DFT results

formula; symmetry; system; functional; result
BiZn₂ScO₆; R3; -; r2SCAN; calculated band gap of the nonpolar reference structure 1.97 eV
SrTa₂V₂O₁₁; Cm; positive charge carriers (holes); HSE06+SOC; "thermopower at 300 K for a doping level of 1e+18 cm⁻³ 657 μV/K; thermopower at 300 K for a doping level of 1e+19 cm⁻³ 459 μV/K; thermopower at 300 K for a doping level of 1e+20 cm⁻³ 264 μV/K; thermopower at 300 K for a doping level of 1e+21 cm⁻³ 106 μV/K"